Calculated properties

Q: What does r2SCAN+rVV10 shifted to the HSE06 gap give for cesium tetrathioarsenate (space group I4̄3m)?
A: The photon energy hν at the 10 per micron onset of direct absorption is 3.87 eV, the direct optical absorption coefficient α at λ = 589 nm is 0.00 per μm and the theoretical maximum power conversion efficiency of a 0.5 μm thick solar cell from direct absorption is 0.4 %.

Q: What does r2SCAN+rVV10 shifted to the HSE06 gap give for Rb₂PbCdBr₆ (space group Fm3̄m)?
A: The photon energy hν at the 10 per micron onset of direct absorption is 3.51 eV, the direct optical absorption coefficient α at λ = 589 nm is 0.00 per μm and the theoretical maximum power conversion efficiency of a 0.5 μm thick solar cell from direct absorption is 0.9 %.

Q: What does r2SCAN+U shifted to the HSE06 gap give for Cs₂GeVF₆ (space group Fm3̄m)?
A: The photon energy hν at the 10 per micron onset of direct absorption is 6.33 eV, the direct optical absorption coefficient α at λ = 589 nm is 0.00 per μm and the theoretical maximum power conversion efficiency of a 0.5 μm thick solar cell from direct absorption is 1.2 %.

Q: What does r2SCAN+U shifted to the HSE06 gap give for helvite (Be₃Mn₄Si₃O₁₂S)?
A: The photon energy hν at the 10 per micron onset of direct absorption is 5.81 eV, the direct optical absorption coefficient α at λ = 589 nm is 0.00 per μm and the theoretical maximum power conversion efficiency of a 0.5 μm thick solar cell from direct absorption is 0.0 %.

Task: estimate the r2SCAN+rVV10 shifted to the HSE06 gap result for K₆CdBr₈ (space group Fm3̄m).
Answer: photon energy hν at the 10 per micron onset of direct absorption 5.41 eV, direct optical absorption coefficient α at λ = 589 nm 0.00 per μm and theoretical maximum power conversion efficiency of a 0.5 μm thick solar cell from direct absorption 0.0 %

Q: What does r2SCAN+U shifted to the HSE06 gap give for CaFeCmHfO6 (space group F-43m)?
A: The photon energy hν at the 10 per micron onset of direct absorption is 5.08 eV, the direct optical absorption coefficient α at λ = 589 nm is 0.00 per μm and the theoretical maximum power conversion efficiency of a 0.5 μm thick solar cell from direct absorption is 0.3 %.

Task: estimate the r2SCAN shifted to the HSE06 gap result for potassium metaantimonate (space group Pn3̄).
Answer: photon energy hν at the 10 per micron onset of direct absorption 5.09 eV, direct optical absorption coefficient α at λ = 589 nm 0.00 per μm and theoretical maximum power conversion efficiency of a 0.5 μm thick solar cell from direct absorption 0.0 %

Task: estimate the r2SCAN shifted to the HSE06 gap result for palladium(II) fluoride (space group Pa3̄).
Answer: photon energy hν at the 10 per micron onset of direct absorption 3.48 eV, direct optical absorption coefficient α at λ = 589 nm 0.00 per μm and theoretical maximum power conversion efficiency of a 0.5 μm thick solar cell from direct absorption 2.3 %

Q: What does r2SCAN+rVV10 shifted to the HSE06 gap give for Fr₂SeCl₆ (space group Fm3̄m)?
A: The photon energy hν at the 10 per micron onset of direct absorption is 3.61 eV, the direct optical absorption coefficient α at λ = 589 nm is 0.00 per μm and the theoretical maximum power conversion efficiency of a 0.5 μm thick solar cell from direct absorption is 1.0 %.

Task: estimate the r2SCAN+U shifted to the HSE06 gap result for Li5Ni3Co2O10 (space group P-1).
Answer: photon energy hν at the 10 per micron onset of direct absorption 1.46 eV and theoretical maximum power conversion efficiency of a 0.5 μm thick solar cell from direct absorption 32.3 %

Q: What does r2SCAN shifted to the HSE06 gap give for Pt₂Ga₂O₇ (space group Fd3̄m)?
A: The photon energy hν at the 10 per micron onset of direct absorption is 4.65 eV, the direct optical absorption coefficient α at λ = 589 nm is 0.00 per μm and the theoretical maximum power conversion efficiency of a 0.5 μm thick solar cell from direct absorption is 0.0 %.

Task: estimate the r2SCAN+rVV10 shifted to the HSE06 gap result for Tl6CdI2Br6 (space group Fm-3m).
Answer: photon energy hν at the 10 per micron onset of direct absorption 3.85 eV, direct optical absorption coefficient α at λ = 589 nm 0.00 per μm and theoretical maximum power conversion efficiency of a 0.5 μm thick solar cell from direct absorption 2.8 %

Task: estimate the r2SCAN shifted to the HSE06 gap result for Pr₃Sb₅O₁₂ (space group I4̄3m).
Answer: photon energy hν at the 10 per micron onset of direct absorption 4.30 eV, direct optical absorption coefficient α at λ = 589 nm 0.00 per μm and theoretical maximum power conversion efficiency of a 0.5 μm thick solar cell from direct absorption 0.0 %

Q: What does r2SCAN shifted to the HSE06 gap give for K₆MgH₈ (space group Fm3̄m)?
A: The photon energy hν at the 10 per micron onset of direct absorption is 4.23 eV, the direct optical absorption coefficient α at λ = 589 nm is 0.00 per μm and the theoretical maximum power conversion efficiency of a 0.5 μm thick solar cell from direct absorption is 0.3 %.

Q: What does r2SCAN+U shifted to the HSE06 gap give for Ba₃Sr₅Mo₈O₂₄ (space group P222)?
A: The photon energy hν at the 10 per micron onset of direct absorption is 1.64 eV and the theoretical maximum power conversion efficiency of a 0.5 μm thick solar cell from direct absorption is 19.5 %.

Task: estimate the r2SCAN+rVV10 shifted to the HSE06 gap result for Rb6O(AsO4)Cl (space group F-43m).
Answer: photon energy hν at the 10 per micron onset of direct absorption 4.04 eV, direct optical absorption coefficient α at λ = 589 nm 0.00 per μm and theoretical maximum power conversion efficiency of a 0.5 μm thick solar cell from direct absorption 4.5 %

Task: estimate the r2SCAN shifted to the HSE06 gap result for sodium hydride (space group Fm3̄m).
Answer: photon energy hν at the 10 per micron onset of direct absorption 5.83 eV, direct optical absorption coefficient α at λ = 589 nm 0.00 per μm and theoretical maximum power conversion efficiency of a 0.5 μm thick solar cell from direct absorption 0.0 %

Task: estimate the r2SCAN shifted to the HSE06 gap result for Ba₄CeZr₃O₁₂ (space group Im3̄m).
Answer: photon energy hν at the 10 per micron onset of direct absorption 5.20 eV, direct optical absorption coefficient α at λ = 589 nm 0.00 per μm and theoretical maximum power conversion efficiency of a 0.5 μm thick solar cell from direct absorption 0.0 %

Task: estimate the r2SCAN+U shifted to the HSE06 gap result for RaGdFe₂O₅ (space group P4/mmm).
Answer: photon energy hν at the 10 per micron onset of direct absorption 1.53 eV and theoretical maximum power conversion efficiency of a 0.5 μm thick solar cell from direct absorption 30.1 %

Task: estimate the r2SCAN shifted to the HSE06 gap result for KNa(O2)3 (space group P-1).
Answer: photon energy hν at the 10 per micron onset of direct absorption 1.42 eV and theoretical maximum power conversion efficiency of a 0.5 μm thick solar cell from direct absorption 31.7 %

Q: What does r2SCAN+U shifted to the HSE06 gap give for Cr₃B₇O₁₃Cl (space group F4̄3c)?
A: The photon energy hν at the 10 per micron onset of direct absorption is 6.41 eV, the direct optical absorption coefficient α at λ = 589 nm is 0.00 per μm and the theoretical maximum power conversion efficiency of a 0.5 μm thick solar cell from direct absorption is 0.0 %.

Q: What does r2SCAN shifted to the HSE06 gap give for Fr₂NaYF₆ (space group Fm3̄m)?
A: The photon energy hν at the 10 per micron onset of direct absorption is 9.34 eV, the direct optical absorption coefficient α at λ = 589 nm is 0.00 per μm and the theoretical maximum power conversion efficiency of a 0.5 μm thick solar cell from direct absorption is 0.0 %.

Q: What does r2SCAN shifted to the HSE06 gap give for Ba₂Ag(BO₃)₂ (space group C2/m)?
A: The photon energy hν at the 10 per micron onset of direct absorption is 2.05 eV and the theoretical maximum power conversion efficiency of a 0.5 μm thick solar cell from direct absorption is 20.4 %.

Task: estimate the r2SCAN shifted to the HSE06 gap result for cubic Sr₂CdWO₆.
Answer: photon energy hν at the 10 per micron onset of direct absorption 4.78 eV, direct optical absorption coefficient α at λ = 589 nm 0.00 per μm and theoretical maximum power conversion efficiency of a 0.5 μm thick solar cell from direct absorption 0.0 %

Task: estimate the r2SCAN shifted to the HSE06 gap result for Sr₃Sc₂Si₃O₁₂ (space group Ia3̄d).
Answer: photon energy hν at the 10 per micron onset of direct absorption 6.96 eV, direct optical absorption coefficient α at λ = 589 nm 0.00 per μm and theoretical maximum power conversion efficiency of a 0.5 μm thick solar cell from direct absorption 0.0 %

Task: estimate the r2SCAN shifted to the HSE06 gap result for yttrium gallium garnet (space group Ia3̄d).
Answer: photon energy hν at the 10 per micron onset of direct absorption 6.15 eV, direct optical absorption coefficient α at λ = 589 nm 0.00 per μm and theoretical maximum power conversion efficiency of a 0.5 μm thick solar cell from direct absorption 0.0 %

Q: What does r2SCAN+U shifted to the HSE06 gap give for Ca₃Ti₂Si₃O₁₂ garnet?
A: The photon energy hν at the 10 per micron onset of direct absorption is 6.19 eV, the direct optical absorption coefficient α at λ = 589 nm is 0.00 per μm and the theoretical maximum power conversion efficiency of a 0.5 μm thick solar cell from direct absorption is 0.4 %.

Q: What does r2SCAN shifted to the HSE06 gap give for Cs2Ag(CO3)2 (space group C2/m)?
A: The photon energy hν at the 10 per micron onset of direct absorption is 1.82 eV and the theoretical maximum power conversion efficiency of a 0.5 μm thick solar cell from direct absorption is 25.4 %.

Q: What does r2SCAN+rVV10 shifted to the HSE06 gap give for Cs₂LiNpBr₆ (space group Fm3̄m)?
A: The photon energy hν at the 10 per micron onset of direct absorption is 4.83 eV, the direct optical absorption coefficient α at λ = 589 nm is 0.00 per μm and the theoretical maximum power conversion efficiency of a 0.5 μm thick solar cell from direct absorption is 0.1 %.

Q: What does r2SCAN shifted to the HSE06 gap give for Y₂ZnO₄ (space group Fd3̄m)?
A: The photon energy hν at the 10 per micron onset of direct absorption is 5.58 eV, the direct optical absorption coefficient α at λ = 589 nm is 0.00 per μm and the theoretical maximum power conversion efficiency of a 0.5 μm thick solar cell from direct absorption is 0.0 %.

Q: What does r2SCAN shifted to the HSE06 gap give for Sr₂IrTaO₆ (space group Fm3̄m)?
A: The photon energy hν at the 10 per micron onset of direct absorption is 4.66 eV, the direct optical absorption coefficient α at λ = 589 nm is 0.00 per μm and the theoretical maximum power conversion efficiency of a 0.5 μm thick solar cell from direct absorption is 0.1 %.

Task: estimate the r2SCAN shifted to the HSE06 gap result for K₄CuMg₃F₁₂ (space group Im3̄m).
Answer: photon energy hν at the 10 per micron onset of direct absorption 9.12 eV, direct optical absorption coefficient α at λ = 589 nm 0.00 per μm and theoretical maximum power conversion efficiency of a 0.5 μm thick solar cell from direct absorption 0.0 %